r2SCAN meta-GGA run on BaMgPdGa (R3m) finished: interband contribution to ε2 at 0.5 eV = 53, interband contribution to ε2 at 0.75 eV = 38, interband contribution to ε2 at 1 eV = 26, interband contribution to ε2 at 1.25 eV = 14, interband contribution to ε2 at 1.5 eV = 12, interband contribution to ε2 at 2 eV = 7.4
r2SCAN meta-GGA run on Zn7NiY2 (P-4m2) finished: interband contribution to ε2 at 0.5 eV = 99, interband contribution to ε2 at 0.75 eV = 49, interband contribution to ε2 at 1 eV = 32, interband contribution to ε2 at 1.25 eV = 21, interband contribution to ε2 at 1.5 eV = 12, interband contribution to ε2 at 2 eV = 9.8
r2SCAN meta-GGA run on GaZn4Sc5 (P4/mmm) finished: interband contribution to ε2 at 3 eV = 13, interband contribution to ε2 at 5 eV = 7.9
r2SCAN meta-GGA run on Y3AlN2 (P63/mmc) finished: interband contribution to ε2 at 3 eV = 6.2, interband contribution to ε2 at 5 eV = 5.7
r2SCAN meta-GGA run on AlCuNd (P-62m) finished: interband contribution to ε2 at 0.5 eV = 56, interband contribution to ε2 at 0.75 eV = 40, interband contribution to ε2 at 1 eV = 36, interband contribution to ε2 at 1.25 eV = 33, interband contribution to ε2 at 1.5 eV = 27, interband contribution to ε2 at 2 eV = 22
r2SCAN meta-GGA run on Ca2Pd5Zn4 (Fmmm) finished: interband contribution to ε2 at 0.5 eV = 61, interband contribution to ε2 at 0.75 eV = 36, interband contribution to ε2 at 1 eV = 32, interband contribution to ε2 at 1.25 eV = 28, interband contribution to ε2 at 1.5 eV = 19, interband contribution to ε2 at 2 eV = 15
r2SCAN meta-GGA run on WRhPt6 (I4/mmm) finished: interband contribution to ε2 at 3 eV = 19, interband contribution to ε2 at 5 eV = 6.2
r2SCAN meta-GGA run on Y4ZrAs5 (I4/m) finished: interband contribution to ε2 at 0.5 eV = 7.1, interband contribution to ε2 at 0.75 eV = 3.4, interband contribution to ε2 at 1 eV = 4.3, interband contribution to ε2 at 1.25 eV = 6.4, interband contribution to ε2 at 1.5 eV = 6.9, interband contribution to ε2 at 2 eV = 10
r2SCAN meta-GGA run on RhPt2MgO6 (Cmmm) finished: interband contribution to ε2 at 3 eV = 8.0, interband contribution to ε2 at 5 eV = 6.2
r²SCAN+rVV10 run on Ba2Ag3AuSb4 (P-4m2) finished: interband contribution to ε2 at 3 eV = 12, interband contribution to ε2 at 5 eV = 7.4
r2SCAN meta-GGA run on Fe5ZrB2 (Immm) finished: interband contribution to ε2 at 3 eV = 15, interband contribution to ε2 at 5 eV = 8.1
r²SCAN+rVV10 run on SrSbAs (Pm) finished: interband contribution to ε2 at 0.5 eV = 7.4, interband contribution to ε2 at 0.75 eV = 5.9, interband contribution to ε2 at 1 eV = 6.5, interband contribution to ε2 at 1.25 eV = 8.9, interband contribution to ε2 at 1.5 eV = 15, interband contribution to ε2 at 2 eV = 14
r2SCAN meta-GGA run on SnSc6As2Te3 (C2/m) finished: interband contribution to ε2 at 3 eV = 10, interband contribution to ε2 at 5 eV = 8.7
r2SCAN meta-GGA run on Al6Ru5Mg (Immm) finished: interband contribution to ε2 at 3 eV = 11, interband contribution to ε2 at 5 eV = 6.7
r2SCAN meta-GGA run on BaNi2As4 (I4/mmm) finished: interband contribution to ε2 at 0.5 eV = 33, interband contribution to ε2 at 0.75 eV = 22, interband contribution to ε2 at 1 eV = 14, interband contribution to ε2 at 1.25 eV = 16, interband contribution to ε2 at 1.5 eV = 28, interband contribution to ε2 at 2 eV = 15
r2SCAN meta-GGA run on CaIn2Sn6 (C2/m) finished: interband contribution to ε2 at 3 eV = 10, interband contribution to ε2 at 5 eV = 2.9
r2SCAN meta-GGA run on Pd20Sr3P6 (Fm-3m) finished: interband contribution to ε2 at 0.5 eV = 86, interband contribution to ε2 at 0.75 eV = 47, interband contribution to ε2 at 1 eV = 34, interband contribution to ε2 at 1.25 eV = 21, interband contribution to ε2 at 1.5 eV = 20, interband contribution to ε2 at 2 eV = 14
r2SCAN meta-GGA run on PtPdCa2Ge4 (Amm2) finished: interband contribution to ε2 at 0.5 eV = 67, interband contribution to ε2 at 0.75 eV = 28, interband contribution to ε2 at 1 eV = 16, interband contribution to ε2 at 1.25 eV = 14, interband contribution to ε2 at 1.5 eV = 14, interband contribution to ε2 at 2 eV = 13
r2SCAN meta-GGA run on NbCrSi4 (C2/m) finished: interband contribution to ε2 at 0.5 eV = 20, interband contribution to ε2 at 0.75 eV = 16, interband contribution to ε2 at 1 eV = 14, interband contribution to ε2 at 1.25 eV = 13, interband contribution to ε2 at 1.5 eV = 14, interband contribution to ε2 at 2 eV = 16
r²SCAN+rVV10 run on BiInCa (Cmcm) finished: interband contribution to ε2 at 0.5 eV = 3.7, interband contribution to ε2 at 0.75 eV = 3.7, interband contribution to ε2 at 1 eV = 4.5, interband contribution to ε2 at 1.25 eV = 6.9, interband contribution to ε2 at 1.5 eV = 6.6, interband contribution to ε2 at 2 eV = 13
r2SCAN meta-GGA run on Pt6RhTi2 (C2/m) finished: interband contribution to ε2 at 3 eV = 26, interband contribution to ε2 at 5 eV = 6.9
r²SCAN+rVV10 run on LaSnSb2 (P4/mmm) finished: interband contribution to ε2 at 3 eV = 14, interband contribution to ε2 at 5 eV = 6.0
r2SCAN meta-GGA run on ZnPt2Y4 (R-3m) finished: interband contribution to ε2 at 3 eV = 4.7, interband contribution to ε2 at 5 eV = 10
r2SCAN meta-GGA run on YC2 (C2/m) finished: interband contribution to ε2 at 0.5 eV = 32, interband contribution to ε2 at 0.75 eV = 27, interband contribution to ε2 at 1 eV = 19, interband contribution to ε2 at 1.25 eV = 15, interband contribution to ε2 at 1.5 eV = 12, interband contribution to ε2 at 2 eV = 9.3
r2SCAN meta-GGA run on Zn3Ca (Pnma) finished: interband contribution to ε2 at 3 eV = 11, interband contribution to ε2 at 5 eV = 4.0
r2SCAN meta-GGA run on YNiAl (Pbcm) finished: interband contribution to ε2 at 0.5 eV = 81, interband contribution to ε2 at 0.75 eV = 51, interband contribution to ε2 at 1 eV = 34, interband contribution to ε2 at 1.25 eV = 28, interband contribution to ε2 at 1.5 eV = 21, interband contribution to ε2 at 2 eV = 17
r2SCAN meta-GGA run on Fe3Ti2Zr (P4/mmm) finished: interband contribution to ε2 at 0.5 eV = 46, interband contribution to ε2 at 0.75 eV = 28, interband contribution to ε2 at 1 eV = 24, interband contribution to ε2 at 1.25 eV = 22, interband contribution to ε2 at 1.5 eV = 20, interband contribution to ε2 at 2 eV = 19
r2SCAN meta-GGA run on Zn5Ag4Rh (P4/mmm) finished: interband contribution to ε2 at 3 eV = 8.4, interband contribution to ε2 at 5 eV = 4.3
r2SCAN meta-GGA run on La2IrZnIn (P21/m) finished: interband contribution to ε2 at 3 eV = 12, interband contribution to ε2 at 5 eV = 8.2
r2SCAN meta-GGA run on Au2Sc3La (Pmc21) finished: interband contribution to ε2 at 0.5 eV = 55, interband contribution to ε2 at 0.75 eV = 37, interband contribution to ε2 at 1 eV = 35, interband contribution to ε2 at 1.25 eV = 30, interband contribution to ε2 at 1.5 eV = 26, interband contribution to ε2 at 2 eV = 15
r2SCAN meta-GGA run on Sn4Pt3RhCa2 (P-4m2) finished: interband contribution to ε2 at 0.5 eV = 57, interband contribution to ε2 at 0.75 eV = 46, interband contribution to ε2 at 1 eV = 41, interband contribution to ε2 at 1.25 eV = 32, interband contribution to ε2 at 1.5 eV = 24, interband contribution to ε2 at 2 eV = 14
r2SCAN meta-GGA run on PdSc3Si3 (C2/m) finished: interband contribution to ε2 at 3 eV = 12, interband contribution to ε2 at 5 eV = 10